monoclinic Ge3 Sb2 Se1 Te5 (Cm), neutral Ge-on-Te antisite defect (site 1 of 5), 33-atom cell | hybrid DFT (HSE06) | density of states N(E) averaged over approximately EF ± 0.4 eV: 0.298 states/eV per atom
monoclinic K2 Li2 O4 Pb1 (C2/m) | hybrid DFT (HSE06) | cell volume per atom: 13.5 Å3/atom